Simulation summary

According to r2SCAN on r2SCAN+rVV10 geometries, an O atom (in CH3O3S; bonded to S, and to La of the surface; accepting an H bond from O) of the adsorbed product of the step OH* + MeSO3H → O3SMe* + H2O on hydroxylated hexagonal La2O3(0001) (10.0 OH/nm²) (coverage 0.83 per nm²) (remark: one of several forms of this termination; the surface is metastable, as it has a lower form; the product may have lower forms; a little less sure, as it converged slowly) has a Bader charge of O (with the core hole, counting its charge) of -0.77 e and an adsorbate's gain of Bader electrons with the core hole (which overstates the charge transfer) of 0.12. According to r2SCAN on r2SCAN+rVV10 geometries, a surface O atom (bonded to H and Si, and to La of the adsorbate; 0.1 Å above the adsorbate-free surface's top heavy atom) beside the adsorbed product of the step La-O-H* + HfCl4 → La-O-HfCl3* + HCl (earlier: LaCp3 binds at O-H and loses Cp as CpH, then H2O replaces the grafted group's Cp with OH, releasing CpH (twice)) on OH-terminated α-cristobalite SiO2(101) bearing 4.9 single Si–OH groups per square nanometer (coverage 0.61 per nm²) (remark: the product may have lower forms) has a Bader charge of O (ground state) of -1.50 e and a Bader charge of O (with the core hole, counting its charge) of -0.91 e.